Computed values

Calculations on a Zn–vacancy defect pair (ZnAl–VAl) in aluminum nitride (charge 0, spin 1, about Cs symmetry, nucleus: N with 2 Al at 1.85 Å and 1 Zn at 1.98 Å, 3.51 Å from the atom with the most spin) with r2SCAN on HSE06 geometries (remark: the ground state is unsure; may be spin-contaminated) yield a quadrupolar coupling constant C$_{Q}$ for nitrogen-14 of 6.03 MHz and a net unpaired spin inside the atomic Voronoi polyhedron of -0.727 electrons.
With PBEsol on HSE06 geometries, we obtain for a Fe–Zn defect pair (FeGa–ZnGa) in gallium nitride (charge -1, spin 5/2, about Cs symmetry, nucleus: N with 2 Ga at 1.91 Å, 1 Fe at 1.92 Å and 1 Zn at 2.03 Å, 1.92 Å from the atom with the most spin) (remark: the sign means little, as η is near 1) a quadrupolar coupling constant C$_{Q}$ for nitrogen-14 of 0.67 MHz.
Calculations on a N–H defect pair (N$_\text{B}$–H$_\text{i}$) in h-boron nitride (space group P6$_{3}$/mmc, no. 194) (at the measured lattice, charge -2, spin 1/2, about C1 symmetry, nucleus: N with 3 B at 1.43 to 1.47 Å, 3.06 Å from the atom with the most spin) with HSE06 (remark: the sign means little, as η is near 1) yield a quadrupolar coupling constant C$_{Q}$ for nitrogen-14 of 0.25 MHz and an asymmetry parameter of the electric-field-gradient (EFG) tensor of 0.94.